Simulation summary

r²SCAN+rVV10 gives AlIn4P3Sb2 [Imm2] (remark: doubtful: it includes the strain energy of another functional's geometry) an energy of mixing from In5P3Sb2 and Al5P3Sb2 in the Imm2 structure of -4.418 meV/atom.